Computed values

With r2SCAN on r2SCAN+rVV10 geometries, we obtain for reacted hexafluorobutadiene (turned into C5H3F6 (with CH3 from the slab, on Si)) on α-cristobalite SiO2(101) with 4.9 Si-CH3 per nm² (coverage 0.61 per nm²) (remark: other products may be lower) a vacuum-level shift upon adsorption (vs. the adsorbate-free surface) of 0.20 eV.

Calculations on an O atom (bonded to 3 Ga; 2.66 Å from the defect) at an O vacancy holding one H (charge -1; as H on metal; the missing O was bonded to 2 In and 1 Ga; nearest metals In at 1.8 Å, In at 2.1 Å, Ga at 2.1 Å, In at 3.7 Å and Ga at 3.7 Å) in amorphous In-Ga oxide (In:Ga = 1:1) with r2SCAN meta-GGA (remark: such values missed their lab check; a learned potential made the glass; metals trap two of the electrons, and in HSE06 such forms are almost never as stable as charge +1) yield a C_Q(¹⁷O) of 6.12 MHz and a η_Q of 0.49.

With DFT (PBEsol), we obtain for Sb2 on S-deficient monolayer MoS₂ (freestanding, one S vacancy per 16 top S sites) (prior to any reaction with the substrate) (remark: the same calculation in r2SCAN+rVV10 missed its lab check; the flat form isn't level) an energy of the heaped or upright form less the flat-lying form of 0.14 eV.

With PBE0-D3(BJ)/SMD//B3LYP-D4, we obtain for the aqueous cleavage of the Si-Si bond of SiF3-Si(SiH3)3 (a cluster model of silicon) by water (3 further explicit waters, in pure water, associative path) (remark: this method missed its lab check) a Gibbs energy change ΔG for forming the prereaction complex from the separated reactants at 25 °C of 24.7 kJ mol⁻¹, a G(TS1) − G(separated reactants) for Si–O bond formation with H transfer at 25 °C of 51.8 kJ mol⁻¹, a Gibbs free energy of the first intermediate (adduct) relative to the separated reactants at 25 °C of 6.9 kJ mol⁻¹, a free energy of the Si–Si cleavage transition state TS2 at 25 °C relative to the reactants at infinite separation of 68.8 kJ mol⁻¹, a G_rel of intermediate 2 after bond scission and attachment of a new group to the center (25 °C, reference: separated reactants) of 45.5 kJ mol⁻¹ and a ΔG(TS3, 3 H transfers) vs. separated reactants at 25 °C of 49.4 kJ mol⁻¹.

Calculations on the reaction Hf(MeCp)2Me(OMe) → C14H19HfO* + H* (by C-H scission; Hf(MeCp)2Me(OMe) = methoxo(methyl)bis(methylcyclopentadienyl)hafnium) at a full inhibitor layer of (dimethylamino)trimethylsilane (bound by SiMe3(NMe2) → SiC5H14N* + ½ H2; 1.9 per nm²) on bare ruthenium(0001) (1.57 nm² surface unit cell) with r2SCAN+rVV10 (remark: not checked against measurements; an unconfirmed saddle; the inhibitors move aside, over an unknown barrier) yield a transition-state energy referenced to the reactants at infinite separation of -0.01 eV, a reaction barrier from the adsorbed state of 0.67 eV and a transition-state energy difference between the inhibited and uninhibited surfaces (inhibited − uninhibited, each at its best site) of 2.31 eV.

Calculations on zirconium nickel silicide (ZrNi₂Si₂) (I4/mmm) with DFT (PBEsol) (remark: not checked against measurements) yield a squared Drude plasma frequency (ħω_p)² along a of 21.2 eV² and a squared Drude plasma frequency (ħω_p)² along c of 39.9 eV².

With r2SCAN with HSE06 band edges, we obtain for the Mg interstitial in rhombohedral YOF (R3̄m) (each chemical potential set to the energy per atom of the pure element) (remark: a lower state may be missing; not checked against measurements) a formation energy ΔE_f with the Fermi level at the center of the bandgap of 0.39 eV and an equilibrium charge state for a mid-gap Fermi level of 2 e.

With ωB97M-V//ωB97X-D3(BJ), we obtain for an intermediate in the gas-phase exchange of ligands between SiCl₄ and AlH₃ to give SiHCl₃ and AlH₂Cl (singlet spin state, old bonds retained alongside the new) (remark: not checked against measurements) a ΔH_298 with respect to the isolated reactants of 7.4 kJ mol⁻¹.

Calculations on a slab model of the monoclinic ZrO₂ (010) surface (P21/c, free-standing, 6 cation layers) (uncovered surfaces) with PBEsol on r2SCAN+rVV10 geometries (remark: not checked against measurements) yield a specific surface energy (mean of both faces) of 1.3 J/m^2, an energy with respect to the bulk monoclinic (P21/c) phase of 371.0 meV per cation and an unsigned vacuum potential jump ΔV_vac between opposite faces of 0.00 eV.

With r2SCAN meta-GGA, we obtain for the O interstitial in zinc-blende ZnS (lowest-energy state along the hop path) (remark: not checked against measurements) a relaxation volume in charge state 0 of 11.5 Å³.

With PBEsol (partly with r2SCAN force constants) + T-matrix and Boltzmann transport, we obtain for a substitutional Ce impurity at the Mg site in magnesium oxide (MgO) (Fm3̄m) (1×10²⁰ cm⁻³ of defects in the +2 charge state, neglecting phonon-carrier scattering) (remark: the same calculation in r2SCAN missed its lab check on dopants that give free carriers; the defect's scattering is probably a little low) a ⟨τ_ph-def⁻¹⟩ at 2 THz (IFC perturbation only) of 0.34 ns⁻¹, a ⟨τ_ph-def⁻¹⟩ at 3 THz (IFC perturbation only) of 2.0 ns⁻¹, a ⟨τ_ph-def⁻¹⟩ at 4 THz (IFC perturbation only) of 7.0 ns⁻¹, a ⟨τ_ph-def⁻¹⟩ at 6 THz (IFC perturbation only) of 58 ns⁻¹, a ⟨τ_ph-def⁻¹⟩ at 8 THz (IFC perturbation only) of 140 ns⁻¹ and a ⟨τ_ph-def⁻¹⟩ at 12 THz (IFC perturbation only) of 240 ns⁻¹.

Calculations on the reaction B-N + HF → B-F + H-N of one molecule with one B-N bond in SiBCN (amorphous, 8 at% H, model formula Si₂₈B₂₄N₅₄C₈H₁₀) (at the bond with the most stable TS found) with r2SCAN on r2SCAN+rVV10 geometries (remark: barely checked against measurements; the glass is a bond-switching model; this glass's gap and easiest reactions may be those of defects; probably about 0.2 eV too low, to judge by coupled cluster on molecules; the molecule may have easier ways to react; the attacked bond doesn't fully break) yield an activation energy relative to the molecule's lowest-energy state next to the bond of 0.13 eV.

With optB88-vdW//rev-vdW-DF2, we obtain for the reaction MoH2Cp2* → MoH2(cyclo[CCHCHCHCH])(Cp)* + H* on Mo(110) precovered with 4.6 NH per nm² (1.75 nm² surface supercell) (remark: the same calculation in rev-vdW-DF2 missed its lab check on clean surfaces' barriers; the clean surface's value is doubtful) a change in apparent activation energy relative to the clean surface, both measured from the gas phase of 0.90 eV.

With rev-vdW-DF2, we obtain for AlH(CH₃)Br* → AlHBr* + CH₃* on Al-terminated γ-TiAl(110) (remark: this method missed its lab check) a transition-state energy relative to the adsorbed reactant of 0.41 eV and a saddle-point energy with respect to the gaseous reactant of -1.42 eV.

Calculations on the Al interstitial in C (Fd3̄m) (q = +2, 1 unpaired spin) with r2SCAN + T-matrix (remark: not checked against measurements; leaves out scattering by the defect's spin or reorientation) yield a frequency of resonant phonon scattering of 9.3 THz.

Calculations on a Si vacancy in zirconium silicide (ZrSi) (Cmcm) with r2SCAN meta-GGA yield a defect relaxation volume (96-site supercell) of -2.4 Å³.

With r2SCAN meta-GGA, we obtain for F occupying the oxygen site in amorphous 2:1:1 In-Ga-Zn oxide (oxygen position formerly bound to two gallium atoms at 1.86 and 1.88 Å, zinc at 2.10 Å and indium at 2.14 Å) (remark: a learned potential made the glass; not checked against measurements; one site in one model) an O-vacancy filling reaction energy vs. ½F₂ (q_empty = 0, q_filled = +1, E_F at CBM, favorable below zero) of -4.64 eV and an O-vacancy filling reaction energy vs. ½F₂ (q_empty = +2, q_filled = +1, E_F at CBM, favorable below zero) of -4.38 eV.

With rev-vdW-DF2//r2SCAN+rVV10, we obtain for the reaction Al(NH3)2* + 3 F* → AlF3(NH3)2(g) at the added Al atom (originally bonded to 5 F) on α-AlF₃(011̄2) carrying one AlF₃ adspecies (surface unit cell of 1.92 nm²) (remark: not checked against measurements; a state may be metastable) a ΔE_des of the etch product of 3.15 eV.

With optB88-vdW//rev-vdW-DF2, we obtain for CH3 adsorbed on Al/Rh-terminated RhAl(110) (remark: the same calculation in rev-vdW-DF2 missed its lab check on binding energies) a ΔG of adsorption at 200 °C and a pressure of 10 Pa, harmonic adsorbate model of -0.61 eV, a ΔG of adsorption at 300 °C and a pressure of 10 Pa, harmonic adsorbate model of -0.37 eV and a ΔG of adsorption at 400 °C and a pressure of 10 Pa, harmonic adsorbate model of -0.13 eV.

With PBEsol on HSE06 geometries, we obtain for a Ga vacancy complexed with a substitutional F impurity at the O site in beta-Ga₂O₃ (C2/m) (charge 0, spin 1, on the Ga site with 4 O at a mean 1.84 Å and the O site with 3 Ga at a mean 1.91 Å, about C1 symmetry, nucleus: Ga with 6 O at 1.92 to 2.10 Å, 1.98 Å from the atom with the most spin, mean of 2 alike) an e²qQ/h for ⁶⁹Ga of 11.0 MHz and a net spin within the atom's Voronoi cell of -0.006 electrons.

With harmonic transition-state theory on RPBE//rev-vdW-DF2, we obtain for *CH₃CH₂CH → *CH₃CH₂C + *H on Mo₃Si(110) (Si-terminated) a log₁₀ of the forward rate constant k_f (s⁻¹) at 200 °C of 8.9, a log₁₀ of the forward rate constant k_f (s⁻¹) at 300 °C of 9.6, a log₁₀ of the forward rate constant k_f (s⁻¹) at 400 °C of 10.1 and a log₁₀(k_−1/s⁻¹), reverse step, per site with θ = 1 for each reacting adsorbate, T = 300 °C of 12.0.

Calculations on an O atom (bonded to 4 In at 2.15 to 2.27 Å) in amorphous In₂O₃ (defect-free, melt-quenched sample 3) with r2SCAN meta-GGA (remark: such values missed their lab check; a learned potential made the glass) yield a C_Q(¹⁷O) of -1.73 MHz and a η_Q of 0.66.

Calculations on a two-atom system of uncharged La and Ta in free space (lowest-energy electronic solution found, vs. two non-interacting atoms) with scalar-relativistic ωB97M-V (remark: not checked against measurements) yield an interaction potential at an internuclear distance of 0.4 Å of 8659.6 eV, an interaction potential at an internuclear distance of 0.45 Å of 5975.8 eV, an interaction potential at an internuclear distance of 0.5 Å of 4270.4 eV, an interaction potential at an internuclear distance of 0.6 Å of 2334.4 eV, an interaction potential at an internuclear distance of 0.7 Å of 1332.4 eV and an interaction potential at an internuclear distance of 0.8 Å of 788.2 eV.

Calculations on the gas-phase dissociative electron attachment e⁻ + SbCl2(OMe) → SbCl(OMe) + Cl⁻ with r2SCAN-D4//ωB97X-D3(BJ) (remark: not checked against measurements) yield a thermochemical threshold at 0 K of 0.01 eV.